First-principles data

TPSS gives Ba$_3$Ga$_3$Ge$_2$SbO$_{14}$ (P321) (remark: doubtful: it includes the strain energy of another functional's geometry) a formation energy of -2.18 eV/atom.

PET-MAD-S 1.6+D3(BJ) (machine-learned potential) predicts that BaSr2Al2MoO9 (P-3m1) has an elastic Debye temperature of 612.0 K.

BEEF-vdW predicts that RbScTe$_2$ (P6$_3$/mmc) has a volume of 35.5 Å³/atom.

DFT-r2SCAN gives KTlS$_5$ (Cm) a hole mass (harmonic mean over directions) of 1.598 m_e.